We ran transition-state theory with Eckart tunneling on r²SCAN-D4//ωB97X-D3(BJ) on the gas-phase ligand exchange Ti(N(CH3)2)2Cl2 + Al(CH3)3 → Ti(N(CH3)2)2(CH3)Cl + Al(CH3)2Cl (remark: not checked against measurements; overstated, as the saddle lies below the reactants) and found that its log10 k at 100 °C (high-pressure limit, k in cm³ molecule⁻¹ s⁻¹) is -14.0, its log10 k at 200 °C (high-pressure limit, k in cm³ molecule⁻¹ s⁻¹) is -14.4, its log10 k at 300 °C (high-pressure limit, k in cm³ molecule⁻¹ s⁻¹) is -14.7 and its log10 k at 400 °C (high-pressure limit, k in cm³ molecule⁻¹ s⁻¹) is -14.8. When the gas-phase reaction WF6 + Si(OH)(OSiH3)3 → W(OH)F5 + SiF(OSiH3)3 (second reactant: a molecular model of a lone silanol; surface modeled: silica) is calculated with transition-state theory with Eckart tunneling on PBE0-D3(BJ)//ωB97X-D3(BJ) (remark: not checked against measurements; a lower saddle may exist), the log10 k at 100 °C (high-pressure limit, k in cm³ molecule⁻¹ s⁻¹) is -26.2, the log10 k at 200 °C (high-pressure limit, k in cm³ molecule⁻¹ s⁻¹) is -24.2, the log10 k at 300 °C (high-pressure limit, k in cm³ molecule⁻¹ s⁻¹) is -22.9 and the log10 k at 400 °C (high-pressure limit, k in cm³ molecule⁻¹ s⁻¹) is -22.0. When the gas-phase reaction between Sn(CH3)4 and SiHCl yielding the insertion product Sn(SiHClCH3)(CH3)3 is calculated with transition-state theory with Eckart tunneling on r²SCAN-D4//ωB97X-D3(BJ) (remark: the same calculation in ωB97M-V missed its lab check on rates; may be far slower at low pressure), the log10 k at 100 °C (high-pressure limit, k in cm³ molecule⁻¹ s⁻¹) is -13.7, the log10 k at 200 °C (high-pressure limit, k in cm³ molecule⁻¹ s⁻¹) is -13.8, the log10 k at 300 °C (high-pressure limit, k in cm³ molecule⁻¹ s⁻¹) is -13.8 and the log10 k at 400 °C (high-pressure limit, k in cm³ molecule⁻¹ s⁻¹) is -13.8. When the gas-phase protolysis MoBr4 + HCOOH → Mo(HCOO)Br3 + HBr is calculated with transition-state theory with Eckart tunneling on PBE0-D3(BJ)//ωB97X-D3(BJ) (remark: the same calculation in ωB97M-V missed its lab check on rates), the log10 k at 100 °C (high-pressure limit, k in cm³ molecule⁻¹ s⁻¹) is -19.6, the log10 k at 200 °C (high-pressure limit, k in cm³ molecule⁻¹ s⁻¹) is -18.3, the log10 k at 300 °C (high-pressure limit, k in cm³ molecule⁻¹ s⁻¹) is -17.4 and the log10 k at 400 °C (high-pressure limit, k in cm³ molecule⁻¹ s⁻¹) is -16.7. When the gas-phase abstraction Co(acac)2 + NH2 → Co(CH3C(O)CHC(CH2)O)(acac) + NH3 (acac: acetylacetonate) is calculated with transition-state theory with Eckart tunneling on PBE0-D3(BJ)//ωB97X-D3(BJ) (remark: not checked against measurements), the log10 k at 100 °C (high-pressure limit, k in cm³ molecule⁻¹ s⁻¹) is -14.1, the log10 k at 200 °C (high-pressure limit, k in cm³ molecule⁻¹ s⁻¹) is -13.9, the log10 k at 300 °C (high-pressure limit, k in cm³ molecule⁻¹ s⁻¹) is -13.7 and the log10 k at 400 °C (high-pressure limit, k in cm³ molecule⁻¹ s⁻¹) is -13.5. We ran transition-state theory with Eckart tunneling on PBE0-D3(BJ)//ωB97X-D3(BJ) on SiH(CH3)3 + SiH4 → SiH2(CH3)2 + SiH3CH3 (gas-phase ligand exchange) (remark: not checked against measurements) and found that its log10 k at 100 °C (high-pressure limit, k in cm³ molecule⁻¹ s⁻¹) is -51.9, its log10 k at 200 °C (high-pressure limit, k in cm³ molecule⁻¹ s⁻¹) is -43.8, its log10 k at 300 °C (high-pressure limit, k in cm³ molecule⁻¹ s⁻¹) is -38.4 and its log10 k at 400 °C (high-pressure limit, k in cm³ molecule⁻¹ s⁻¹) is -34.7. We ran transition-state theory with Eckart tunneling on CCSD(T)//ωB97X-D3(BJ) on RuH2(O)F2 + SiH4 → RuH3(O)F + SiH3F (gas-phase ligand exchange) (remark: not checked against measurements; a species has a lower, rearranged form; its basis overbinds saddles with such heavy atoms, so the barrier is probably too low) and found that its log10 k at 100 °C (high-pressure limit, k in cm³ molecule⁻¹ s⁻¹) is -16.2, its log10 k at 200 °C (high-pressure limit, k in cm³ molecule⁻¹ s⁻¹) is -15.6, its log10 k at 300 °C (high-pressure limit, k in cm³ molecule⁻¹ s⁻¹) is -15.2 and its log10 k at 400 °C (high-pressure limit, k in cm³ molecule⁻¹ s⁻¹) is -14.8. We ran transition-state theory with Eckart tunneling on PW6B95-D3(BJ)//ωB97X-D3(BJ) on the gas-phase silylation ScCl3 + Si2Cl6 → Sc(SiCl3)Cl2 + SiCl4 (remark: not checked against measurements) and found that its log10 k at 100 °C (high-pressure limit, k in cm³ molecule⁻¹ s⁻¹) is -23.3, its log10 k at 200 °C (high-pressure limit, k in cm³ molecule⁻¹ s⁻¹) is -21.7, its log10 k at 300 °C (high-pressure limit, k in cm³ molecule⁻¹ s⁻¹) is -20.5 and its log10 k at 400 °C (high-pressure limit, k in cm³ molecule⁻¹ s⁻¹) is -19.7. When the gas-phase reaction Mo(NH2)F5 + NH3 → Mo(NH2)2F4 + HF is calculated with transition-state theory with Eckart tunneling on PBE0-D3(BJ)//ωB97X-D3(BJ) (remark: the same calculation in ωB97M-V missed its lab check on rates), the log10 k at 100 °C (high-pressure limit, k in cm³ molecule⁻¹ s⁻¹) is -19.9, the log10 k at 200 °C (high-pressure limit, k in cm³ molecule⁻¹ s⁻¹) is -18.7, the log10 k at 300 °C (high-pressure limit, k in cm³ molecule⁻¹ s⁻¹) is -17.8 and the log10 k at 400 °C (high-pressure limit, k in cm³ molecule⁻¹ s⁻¹) is -17.2. When the homogeneous gas reaction Ga(CH3)3 + O → Ga(CH2)(CH3)2 + OH (abstraction by O) is calculated with transition-state theory with Eckart tunneling on PW6B95-D3(BJ)//ωB97X-D3(BJ) (remark: in ωB97M-V at 300 °C it's limited by collisions, so only an upper bound; overstated, as the saddle lies below the reactants; the pair may be trapped as a complex), the log10 k at 100 °C (high-pressure limit, k in cm³ molecule⁻¹ s⁻¹) is -9.2, the log10 k at 200 °C (high-pressure limit, k in cm³ molecule⁻¹ s⁻¹) is -9.2, the log10 k at 300 °C (high-pressure limit, k in cm³ molecule⁻¹ s⁻¹) is -9.1 and the log10 k at 400 °C (high-pressure limit, k in cm³ molecule⁻¹ s⁻¹) is -9.1. We ran transition-state theory with Eckart tunneling on r²SCAN-D4//ωB97X-D3(BJ) on the gas-phase ligand exchange PtH2(CH3)Cp + BH3 → PtH3Cp + BH2CH3 (remark: not checked against measurements; a lower saddle may exist; part of the path wasn't followed, so the barrier may be higher) and found that its log10 k at 100 °C (high-pressure limit, k in cm³ molecule⁻¹ s⁻¹) is -20.1, its log10 k at 200 °C (high-pressure limit, k in cm³ molecule⁻¹ s⁻¹) is -18.6, its log10 k at 300 °C (high-pressure limit, k in cm³ molecule⁻¹ s⁻¹) is -17.6 and its log10 k at 400 °C (high-pressure limit, k in cm³ molecule⁻¹ s⁻¹) is -16.9. We ran transition-state theory with Eckart tunneling on ωB97M-V//ωB97X-D3(BJ) on the bimolecular oxidative-addition reaction between IrCl3(g) and N2H4(g) producing Ir(NH2)2Cl3(g) (remark: this method missed its lab check on rates; needs a change of spin, so may be far slower; overstated, as the saddle lies below the reactants; may be far slower at low pressure; strong spin-orbit coupling is left out) and found that its log10 of the high-pressure-limit rate constant (cm³ molecule⁻¹ s⁻¹) for the triplet pathway at 100 °C is -11.1, its log10 of the high-pressure-limit rate constant (cm³ molecule⁻¹ s⁻¹) for the triplet pathway at 200 °C is -11.9, its log10 of the high-pressure-limit rate constant (cm³ molecule⁻¹ s⁻¹) for the triplet pathway at 300 °C is -12.4 and its log10 of the high-pressure-limit rate constant (cm³ molecule⁻¹ s⁻¹) for the triplet pathway at 400 °C is -12.6. We ran transition-state theory with Eckart tunneling on r²SCAN-D4//ωB97X-D3(BJ) on the gas-phase reaction MoCp2 + SiH(OSiH3)3 → MoH(Si(OSiH3)3)Cp2 (second reactant: a molecular model of a hydride; surface modeled: silica) (remark: not checked against measurements; spin-contaminated; needs a change of spin, so may be far slower; another path, which needs no crossing of spins, may set the rate) and found that its singlet-channel log₁₀[k∞(100 °C)/(cm³ molecule⁻¹ s⁻¹)] is -17.5, its singlet-channel log₁₀[k∞(200 °C)/(cm³ molecule⁻¹ s⁻¹)] is -17.1, its singlet-channel log₁₀[k∞(300 °C)/(cm³ molecule⁻¹ s⁻¹)] is -16.7 and its singlet-channel log₁₀[k∞(400 °C)/(cm³ molecule⁻¹ s⁻¹)] is -16.5. We ran transition-state theory with Eckart tunneling on PW6B95-D3(BJ)//ωB97X-D3(BJ) on the gas-phase reaction WO2Cl2 + CH3SH → WO2(CH3S)Cl + HCl (remark: the same calculation in ωB97M-V missed its lab check on rates) and found that its log10 k at 100 °C (high-pressure limit, k in cm³ molecule⁻¹ s⁻¹) is -22.2, its log10 k at 200 °C (high-pressure limit, k in cm³ molecule⁻¹ s⁻¹) is -20.5, its log10 k at 300 °C (high-pressure limit, k in cm³ molecule⁻¹ s⁻¹) is -19.5 and its log10 k at 400 °C (high-pressure limit, k in cm³ molecule⁻¹ s⁻¹) is -18.7. We ran transition-state theory with Eckart tunneling on PW6B95-D3(BJ)//ωB97X-D3(BJ) on the gas-phase protolysis Nb(N(CH3)2)5 + CH3CH(CH3)OH → Nb(CH3CH(CH3)O)(N(CH3)2)4 + HN(CH3)2 (remark: the same calculation in ωB97M-V missed its lab check on rates; overstated, as the saddle lies below the reactants) and found that its log10 k at 100 °C (high-pressure limit, k in cm³ molecule⁻¹ s⁻¹) is -15.3, its log10 k at 200 °C (high-pressure limit, k in cm³ molecule⁻¹ s⁻¹) is -15.7, its log10 k at 300 °C (high-pressure limit, k in cm³ molecule⁻¹ s⁻¹) is -15.9 and its log10 k at 400 °C (high-pressure limit, k in cm³ molecule⁻¹ s⁻¹) is -16.0. When the gas-phase reaction Si(OCH3)3(CH2CH2CH3) + cyclo[NHSiH2NHSiH2] → Si(OCH3)2(CH2CH2CH3)(NHSiH2NHSiH2OCH3) (second reactant: a molecular model of a silazane ring of two Si; surface modeled: silicon nitride) is calculated with transition-state theory with Eckart tunneling on PBE0-D3(BJ)//ωB97X-D3(BJ) (remark: not checked against measurements; a structure keeps a stray imaginary mode; a lower saddle may exist), the log10 k at 100 °C (high-pressure limit, k in cm³ molecule⁻¹ s⁻¹) is -20.3, the log10 k at 200 °C (high-pressure limit, k in cm³ molecule⁻¹ s⁻¹) is -19.7, the log10 k at 300 °C (high-pressure limit, k in cm³ molecule⁻¹ s⁻¹) is -19.2 and the log10 k at 400 °C (high-pressure limit, k in cm³ molecule⁻¹ s⁻¹) is -18.9. We ran transition-state theory with Eckart tunneling on PBE0-D3(BJ)//ωB97X-D3(BJ) on the gas-phase ligand metathesis Cu(acac)2 + SiH2I2 → Cu(acac)I + SiH2IOC(CH3)(CHC(CH3)(O)) (acac: acetylacetonate) (remark: not checked against measurements; part of the path wasn't followed, so the barrier may be higher) and found that its log10 k at 100 °C (high-pressure limit, k in cm³ molecule⁻¹ s⁻¹) is -20.5, its log10 k at 200 °C (high-pressure limit, k in cm³ molecule⁻¹ s⁻¹) is -19.6, its log10 k at 300 °C (high-pressure limit, k in cm³ molecule⁻¹ s⁻¹) is -18.9 and its log10 k at 400 °C (high-pressure limit, k in cm³ molecule⁻¹ s⁻¹) is -18.5. When SnCl2 + GeH4 → SnHCl + GeH3Cl (gas-phase ligand exchange) is calculated with transition-state theory with Eckart tunneling on ωB97M-V//ωB97X-D3(BJ) (remark: not checked against measurements), the log10 k at 100 °C (high-pressure limit, k in cm³ molecule⁻¹ s⁻¹) is -26.9, the log10 k at 200 °C (high-pressure limit, k in cm³ molecule⁻¹ s⁻¹) is -24.0, the log10 k at 300 °C (high-pressure limit, k in cm³ molecule⁻¹ s⁻¹) is -22.1 and the log10 k at 400 °C (high-pressure limit, k in cm³ molecule⁻¹ s⁻¹) is -20.7. When the gas-phase protolysis Hf(N(CH3)2)3Cp + N2H4 → Hf(N(CH3)2)3(NH2NH) + CpH is calculated with transition-state theory with Eckart tunneling on PBE0-D3(BJ)//ωB97X-D3(BJ) (remark: the same calculation in ωB97M-V missed its lab check on rates), the log10 k at 100 °C (high-pressure limit, k in cm³ molecule⁻¹ s⁻¹) is -25.0, the log10 k at 200 °C (high-pressure limit, k in cm³ molecule⁻¹ s⁻¹) is -23.0, the log10 k at 300 °C (high-pressure limit, k in cm³ molecule⁻¹ s⁻¹) is -21.6 and the log10 k at 400 °C (high-pressure limit, k in cm³ molecule⁻¹ s⁻¹) is -20.6. When the gas-phase abstraction reaction of Ti(CH3)Cl3 with CH3 to give Ti(CH2)Cl3 and CH4 is calculated with transition-state theory with Eckart tunneling on r²SCAN-D4//ωB97X-D3(BJ) (remark: not checked against measurements), the log10 k at 100 °C (high-pressure limit, k in cm³ molecule⁻¹ s⁻¹) is -14.9, the log10 k at 200 °C (high-pressure limit, k in cm³ molecule⁻¹ s⁻¹) is -14.6, the log10 k at 300 °C (high-pressure limit, k in cm³ molecule⁻¹ s⁻¹) is -14.3 and the log10 k at 400 °C (high-pressure limit, k in cm³ molecule⁻¹ s⁻¹) is -14.1. We ran transition-state theory with Eckart tunneling on PW6B95-D3(BJ)//ωB97X-D3(BJ) on the gas-phase ligand exchange Hf(N(CH3)2)3Cp + Si2H6 → HfH(N(CH3)2)2Cp + CH3N(CH3)SiH2SiH3 (remark: not checked against measurements) and found that its log10 k at 100 °C (high-pressure limit, k in cm³ molecule⁻¹ s⁻¹) is -19.4, its log10 k at 200 °C (high-pressure limit, k in cm³ molecule⁻¹ s⁻¹) is -18.7, its log10 k at 300 °C (high-pressure limit, k in cm³ molecule⁻¹ s⁻¹) is -18.2 and its log10 k at 400 °C (high-pressure limit, k in cm³ molecule⁻¹ s⁻¹) is -17.8. When the gas-phase silylation Cu(P(CH3)3)(acac) + Si2H6 → Cu(P(CH3)3)(SiH3) + SiH3OC(CH3)(CHC(CH3)(O)) (acac: acetylacetonate) is calculated with transition-state theory with Eckart tunneling on r²SCAN-D4//ωB97X-D3(BJ) (remark: not checked against measurements), the log10 k at 100 °C (high-pressure limit, k in cm³ molecule⁻¹ s⁻¹) is -25.0, the log10 k at 200 °C (high-pressure limit, k in cm³ molecule⁻¹ s⁻¹) is -23.1, the log10 k at 300 °C (high-pressure limit, k in cm³ molecule⁻¹ s⁻¹) is -21.8 and the log10 k at 400 °C (high-pressure limit, k in cm³ molecule⁻¹ s⁻¹) is -20.8. We ran transition-state theory with Eckart tunneling on CCSD(T)//ωB97X-D3(BJ) on the gas-phase reaction between SiH3N(CH3)2 and GeH2 yielding the insertion product CH3N(CH3)SiH2GeH3 (remark: the same calculation in ωB97M-V missed its lab check on rates; part of the path wasn't followed, so the barrier may be higher; overstated, as the saddle lies below the reactants; may be far slower at low pressure; its basis overbinds saddles with such heavy atoms, so the barrier is probably too low) and found that its log10 k at 100 °C (high-pressure limit, k in cm³ molecule⁻¹ s⁻¹) is -9.4, its log10 k at 200 °C (high-pressure limit, k in cm³ molecule⁻¹ s⁻¹) is -9.5, its log10 k at 300 °C (high-pressure limit, k in cm³ molecule⁻¹ s⁻¹) is -10.0 and its log10 k at 400 °C (high-pressure limit, k in cm³ molecule⁻¹ s⁻¹) is -10.5. When the bimolecular gas-phase addition step HBr + WOF4 → W(OH)BrF4 is calculated with transition-state theory with Eckart tunneling on r²SCAN-D4//ωB97X-D3(BJ) (remark: not checked against measurements; may be far slower at low pressure), the log10 k at 100 °C (high-pressure limit, k in cm³ molecule⁻¹ s⁻¹) is -22.1, the log10 k at 200 °C (high-pressure limit, k in cm³ molecule⁻¹ s⁻¹) is -20.2, the log10 k at 300 °C (high-pressure limit, k in cm³ molecule⁻¹ s⁻¹) is -19.0 and the log10 k at 400 °C (high-pressure limit, k in cm³ molecule⁻¹ s⁻¹) is -18.0. We ran transition-state theory with Eckart tunneling on ωB97M-V//ωB97X-D3(BJ) on the gas-phase protolysis Ti(CH3)2Cp2 + HCl → Ti(CH3)Cp2Cl + CH4 (remark: this method missed its lab check on rates) and found that its log10 k at 100 °C (high-pressure limit, k in cm³ molecule⁻¹ s⁻¹) is -16.6, its log10 k at 200 °C (high-pressure limit, k in cm³ molecule⁻¹ s⁻¹) is -16.1, its log10 k at 300 °C (high-pressure limit, k in cm³ molecule⁻¹ s⁻¹) is -15.8 and its log10 k at 400 °C (high-pressure limit, k in cm³ molecule⁻¹ s⁻¹) is -15.5. We ran transition-state theory with Eckart tunneling on r²SCAN-D4//ωB97X-D3(BJ) on the gas-phase reaction Ta(CH3)3Cl2 + CH3OH → Ta(CH3O)(CH3)3Cl + HCl (remark: the same calculation in ωB97M-V missed its lab check on rates) and found that its log10 k at 100 °C (high-pressure limit, k in cm³ molecule⁻¹ s⁻¹) is -15.6, its log10 k at 200 °C (high-pressure limit, k in cm³ molecule⁻¹ s⁻¹) is -15.3, its log10 k at 300 °C (high-pressure limit, k in cm³ molecule⁻¹ s⁻¹) is -15.0 and its log10 k at 400 °C (high-pressure limit, k in cm³ molecule⁻¹ s⁻¹) is -14.7. When the gas-phase Rh(C2H4)2(acac) + CH4 oxidative addition yielding RhH(C2H4)2(acac)(CH3) (acac: acetylacetonate) is calculated with transition-state theory with Eckart tunneling on r²SCAN-D4//ωB97X-D3(BJ) (remark: the same calculation in ωB97M-V missed its lab check on rates; may be far slower at low pressure), the log10 k at 100 °C (high-pressure limit, k in cm³ molecule⁻¹ s⁻¹) is -32.7, the log10 k at 200 °C (high-pressure limit, k in cm³ molecule⁻¹ s⁻¹) is -28.4, the log10 k at 300 °C (high-pressure limit, k in cm³ molecule⁻¹ s⁻¹) is -25.6 and the log10 k at 400 °C (high-pressure limit, k in cm³ molecule⁻¹ s⁻¹) is -23.5. We ran transition-state theory with Eckart tunneling on ωB97M-V//ωB97X-D3(BJ) on the gas-phase protolysis ZrCl2I2 + HI → ZrClI3 + HCl (remark: this method missed its lab check on rates) and found that its log10 k at 100 °C (high-pressure limit, k in cm³ molecule⁻¹ s⁻¹) is -19.9, its log10 k at 200 °C (high-pressure limit, k in cm³ molecule⁻¹ s⁻¹) is -18.5, its log10 k at 300 °C (high-pressure limit, k in cm³ molecule⁻¹ s⁻¹) is -17.6 and its log10 k at 400 °C (high-pressure limit, k in cm³ molecule⁻¹ s⁻¹) is -16.9. When the gas-phase oxygen transfer MoBr4 + N2O → MoOBr4 + N2 is calculated with transition-state theory with Eckart tunneling on r²SCAN-D4//ωB97X-D3(BJ) (remark: the same calculation in ωB97M-V missed its lab check on rates; spin-contaminated; needs a change of spin, so may be far slower; a path in another spin may be far faster; a far lower saddle may exist), the singlet-channel log₁₀[k∞(100 °C)/(cm³ molecule⁻¹ s⁻¹)] is -27.5, the singlet-channel log₁₀[k∞(200 °C)/(cm³ molecule⁻¹ s⁻¹)] is -24.5, the singlet-channel log₁₀[k∞(300 °C)/(cm³ molecule⁻¹ s⁻¹)] is -22.5 and the singlet-channel log₁₀[k∞(400 °C)/(cm³ molecule⁻¹ s⁻¹)] is -21.0. When the gas-phase reaction BI2CH3 + HI → BI3 + CH4 is calculated with transition-state theory with Eckart tunneling on CCSD(T)//ωB97X-D3(BJ) (remark: the same calculation in ωB97M-V missed its lab check on rates; its basis overbinds saddles with such heavy atoms, so the barrier is probably too low), the log10 k at 100 °C (high-pressure limit, k in cm³ molecule⁻¹ s⁻¹) is -30.0, the log10 k at 200 °C (high-pressure limit, k in cm³ molecule⁻¹ s⁻¹) is -26.7, the log10 k at 300 °C (high-pressure limit, k in cm³ molecule⁻¹ s⁻¹) is -24.5 and the log10 k at 400 °C (high-pressure limit, k in cm³ molecule⁻¹ s⁻¹) is -22.9. We ran transition-state theory with Eckart tunneling on r²SCAN-D4//ωB97X-D3(BJ) on the gas-phase ligand exchange Hf(N(CH3)2)3Cp + AlCl3 → Hf(N(CH3)2)3Cl + AlCpCl2 (remark: not checked against measurements; overstated, as the saddle lies below the reactants; the pair may be trapped as a complex) and found that its log10 k at 100 °C (high-pressure limit, k in cm³ molecule⁻¹ s⁻¹) is -10.7, its log10 k at 200 °C (high-pressure limit, k in cm³ molecule⁻¹ s⁻¹) is -12.0, its log10 k at 300 °C (high-pressure limit, k in cm³ molecule⁻¹ s⁻¹) is -12.9 and its log10 k at 400 °C (high-pressure limit, k in cm³ molecule⁻¹ s⁻¹) is -13.5. When NbBr5 + SiH2Cl2 → NbHBr4 + SiHBrCl2 (gas-phase ligand exchange) is calculated with transition-state theory with Eckart tunneling on PW6B95-D3(BJ)//ωB97X-D3(BJ) (remark: not checked against measurements), the log10 k at 100 °C (high-pressure limit, k in cm³ molecule⁻¹ s⁻¹) is -23.0, the log10 k at 200 °C (high-pressure limit, k in cm³ molecule⁻¹ s⁻¹) is -21.4, the log10 k at 300 °C (high-pressure limit, k in cm³ molecule⁻¹ s⁻¹) is -20.4 and the log10 k at 400 °C (high-pressure limit, k in cm³ molecule⁻¹ s⁻¹) is -19.6.